Calculated properties

According to DFT-HSE06, Zr2O in Pnnm (remark: doubtful: it includes the strain energy of another functional's geometry) has a heat of formation of -1.89 eV atom⁻¹.